RbLuO2 (R-3m), interstitial H by DD-RSH-CAM → charge-state transition level (+1/-1) referenced to the VBM 4.80 eV, charge-state transition level (+1/-1) under the CBM 1.91 eV
monoclinic HfO2 (P21/c), Ti on Hf's site next to a vacancy of Hf by PBE0 (remark: the host may rearrange around Ti_Hf–v_Hf(-2); Ti_Hf–v_Hf(-4) may not be converged; Ti_Hf–v_Hf can rearrange into a lower defect) → charge-state transition level (-2/-4) referenced to the VBM 2.44 eV
RbTi2Br9 (P2/c), interstitial Br, in equilibrium with the phases into which the crystal would decompose by r2SCAN+rVV10 with HSE06 band edges → defect formation energy ΔHD,q (q = +1, EF = EV) 0.86 eV, defect formation energy ΔHD,q (q = 0, EF = EV) 2.62 eV, defect formation energy ΔHD,q (q = -1, EF = EV) 4.62 eV
CuInZrSe3 (Cmcm, No. 63), cobalt substitutional on zirconium by r2SCAN with HSE06 band edges (remark: further charges may be stable) → 0–0 transition energy for hole capture starting from charge state -3 0.46 eV, lattice relaxation energy for hole capture by the -3 charge state 0.32 eV, mean phonon energy Eph for capture of a hole by the -3 charge state 10 meV, Huang–Rhys factor (lower bound) for hole capture in the -3 charge state 32.9, classical NMP hole-capture barrier (initial charge state -3) 0.01 eV